Simulation summary

Within HSE06, orthorhombic BaTiO3 (barium metatitanate) [Amm2] (-1.6% biaxial strain parallel to (001)) is found to have a calculated band gap of 3.54 eV. Measurements on BaTiO3 (P4mm) find a band gap of 3.3 eV (n-type).